Simulation summary

Within transition-state theory on optB88-vdW//r2SCAN+rVV10 (no better than guessing on published processes), the initial uptake of MoOF4 with no inhibitor on clean copper (111) versus OH-terminated amorphous SiO2 (4.1 OH/nm²) (precursor at 10 Pa) (remark: r2SCAN+rVV10 missed its lab check on sticking probabilities; first steps on ideal surfaces, not a film's selectivity; one patch of a glass that a learned potential made; the limits are for a further step that takes 1 s or no time; the slab has a lower form; this approach missed its lab check on selectivity; uptake on Cu(111) may be too low) is found to have a lower limit of log_10[R_uptake(Cu(111))/R_uptake(SiO2)] at 250 °C of -16.0, a lower limit of log_10[R_uptake(Cu(111))/R_uptake(SiO2)] at 400 °C of -15.3, a lower limit of log_10[R_uptake(Cu(111))/R_uptake(SiO2)] at 550 °C of -14.6, a maximum log10 ratio of uptake rates, Cu(111) over SiO2, at 250 °C (upper bound) of -4.7, a maximum log10 ratio of uptake rates, Cu(111) over SiO2, at 400 °C (upper bound) of -3.7 and a maximum log10 ratio of uptake rates, Cu(111) over SiO2, at 550 °C (upper bound) of -2.8.